{"formula": "trigonal Al3As4In3Sb2", "sg": "P3m1, #156", "case": "-3% biaxial strain in the (11-20) plane", "xc": "r2SCAN meta-GGA", "lowest optical phonon at the zone centre (negative if imaginary) [cm⁻¹]": 29.32}
{"formula": "orthorhombic ordered In0.25Al0.75Sb", "sg": "Amm2, #38", "xc": "DFT (PBEsol)", "volume [Å³ per atom]": 30}